When Mg$_3$CrV$_4$P$_{16}$O$_{48}$ (space group P2, monoclinic) is calculated with r²SCAN+U (remark: the magnetic order is undecided), the largest atomic moment is 3.14 μB, the magnetisation is 0.11 T and the lead of parallel spins over the best other order is -5.9 meV per magnetic atom.

We ran r2SCAN on Mn$_2$RhAg (space group P4/mmm, tetragonal) and found that its largest atomic moment is 3.98 μB, its magnetisation is 0.00 T, its size of the spin polarisation at Fermi level is 0.00 % and its lead of parallel spins over the best other order is -133 meV per magnetic atom.

We ran PBEsol on Mg$_3$MnBe$_2$Al$_3$ (space group P$\bar{6}$2m, hexagonal) and found that its largest atomic moment is 2.53 μB, its magnetisation is 0.00 T, its size of the spin polarisation at Fermi level is 0.00 % and its lead of parallel spins over the best other order is -14 meV per magnetic atom.

When rutile chromium(IV) oxide (space group P4$_2$/mnm, tetragonal) is calculated with r2SCAN, the largest atomic moment is 1.83 μB, the magnetisation is 0.83 T, the size of the spin polarisation at Fermi level is 100 % and the lead of parallel spins over the best other order is 49 meV per magnetic atom. Measurements on it find a saturation magnetisation of 0.647 T (rutile, 293 K).